First-principles data

* Ca2O6SbY in Fm-3m: MACE-MPA-0 (machine-learned potential) (remark: without LO-TO splitting) top zone-centre optical mode 812 1/cm
* ordered Zn0.4Cd0.6Se0.1S0.1Te0.8 in P1, +0.5% biaxial strain in the (001) plane: HSE06 computed band-gap energy 1.64 eV
* C2HgN2 in I-42d: r2SCAN+D3(BJ) directional harmonic mean hole mass ⟨1/m_h*⟩⁻¹ 2.306 m_0
* ordered Hf0.5Ti1.5Sn in P-3m1, P-3m1 order with 43% unlike pairs: PET-MAD-S 1.6 (machine-learned potential) v_t (polycrystal) 2.532 km s⁻¹, Debye temperature (elastic) 315.7 K
* L12 Pd3V: MEAM (force field) (remark: without LO-TO splitting) top zone-centre optical mode 256 1/cm
* Hf5TiC4N2 in C2/m: BEEF-vdW electronic density of states near the Fermi level (within about 0.4 eV) 0.179 states/eV per atom
* CaFeBi2O6 in R3: LDA net magnetic moment μ 0.20 μB/atom
* Al2As3In in Imm2, +1% uniaxial strain along [001]: SevenNet-0 (machine-learned potential) cell volume per atom 25.5 Å³/atom
* AsGa6NP4 in P3m1: GFN1-xTB (tight binding) (remark: without LO-TO splitting) top zone-centre optical mode 414 1/cm
* AgCu3 in C2/m, +2.4% biaxial strain in the (001) plane, other dimensions held: EAM (force field) E(ε) − E(0) 14.54 meV/atom, average in-plane stress (tensile positive) 6.795 GPa
* CrC in Fm-3m: MACE-MPA-0 (machine-learned potential) Voigt–Reuss–Hill shear modulus 124.4 GPa, E_VRH 333.6 GPa, elastic stiffness c11 556.4 GPa, elastic stiffness c12 246.4 GPa, elastic stiffness c44 107.3 GPa, Poisson's ratio from the Hill-averaged bulk and shear moduli 0.341
* Cu2Ge12LaSr in I4/mmm, +0.5% biaxial strain in the (100) plane: PBEsol electronic density of states near the Fermi level (within about 0.4 eV) 0.447 states/eV per atom, E(ε) − E(0) -0.271 meV/atom, average in-plane stress (tensile positive) -0.122 GPa